Computed values

Zr2WN3 (No. 164) by HSE06 hybrid DFT → theoretical Eg 0.00 eV
HfCu3S4 (No. 215) by mBEEF → theoretical Eg 0.00 eV